Compound, Space group, Case, Functional, Result
VNbTaN3, #156, "Nb_V⁰ defect, 24-atom cell, from the pure elements", DFT-PBEsol, defect formation energy -0.1 eV
BiIn, #129, -, DFT-PBE, density of states within about 0.2 eV of the Fermi level 0.266 states/eV per atom